1. RuAl (ruthenium monoaluminide) in No. 221, freestanding (110) thin film (t = 1.05 nm), 5-atomic-layer slab, ordered Cl adsorption on the top side at a coverage of 7.9 × 10¹⁴ atoms/cm², conduction along [1$\bar{1}$0] at 300 K: PBEsol on rescaled r2SCAN geometries (remark: not checked against measurements; functionals differ widely on its moments; the adsorbed atoms are so close that they probably repel and overlap) width-normalized ballistic conductance at ΔE$_F$ = -0.2 eV 11.7 G₀/nm, width-normalized ballistic conductance at ΔE$_F$ = -0.1 eV 11.7 G₀/nm, width-normalized ballistic conductance at ΔE$_F$ = +0.1 eV 8.38 G₀/nm, width-normalized ballistic conductance at ΔE$_F$ = +0.2 eV 6.49 G₀/nm